Calculated properties

At the DD-PBE0 on HSE06 geometries level, the point defect Zn_Y in cubic Y₂O₃ (charge +1, spin 1, on the Y site with 6 O at a mean 2.28 Å, about C2 symmetry, nucleus: Zn with 4 O at 2.00 to 2.17 Å, part of the defect, 2.8 Å from the atom with the most spin) (remark: a lower, rearranged state exists) shows a ⁶⁷Zn quadrupolar coupling constant CQ of -9.91 MHz and a net unpaired spin inside the atomic Voronoi polyhedron of -0.005 electrons.
At the DD-PBE0 on HSE06 geometries level, the S_O-Vac_Zn associate in wurtzite ZnO (charge -1, spin 1/2, about Cs symmetry, nucleus: Zn with 3 O at 1.94 to 1.96 Å and 1 S at 2.31 Å, 2.31 Å from the atom with the most spin) (remark: this charge is never the stable one) shows a ⁶⁷Zn quadrupolar coupling constant CQ of 14.3 MHz and a net unpaired spin inside the atomic Voronoi polyhedron of 0.022 electrons.
According to DD-PBE0 on HSE06 geometries, the Zn_Ga-Vac_Ga associate in wurtzite GaN in P6₃mc (charge -1, spin 3/2, about C1 symmetry, nucleus: Zn with 4 N at 1.97 to 2.04 Å, part of the defect, 1.97 Å from the atom with the most spin) has a ⁶⁷Zn quadrupolar coupling constant CQ of 10.0 MHz and a net unpaired spin inside the atomic Voronoi polyhedron of 0.011 electrons.
According to DD-PBE0 on HSE06 geometries, the Ca_Ga-Zn_Ga associate in beta-Ga₂O₃ (charge -1, spin 1/2, on the Ga site with 4 O at a mean 1.84 Å and the Ga site with 6 O at a mean 2.00 Å, about C1 symmetry, nucleus: Zn with 4 O at 1.88 to 1.97 Å, part of the defect, 1.97 Å from the atom with the most spin) has a ⁶⁷Zn quadrupolar coupling constant CQ of 28.6 MHz and a net unpaired spin inside the atomic Voronoi polyhedron of 0.006 electrons.
At the r²SCAN on HSE06 geometries level, the point defect Zn_Ti in anatase (TiO₂) (charge -1, spin 1/2, about C2v symmetry, nucleus: Zn with 6 O at 2.01 to 2.21 Å, part of the defect, 2.21 Å from the atom with the most spin) (remark: this charge is never the stable one) shows a ⁶⁷Zn quadrupolar coupling constant CQ of 11.2 MHz and a net unpaired spin inside the atomic Voronoi polyhedron of 0.002 electrons.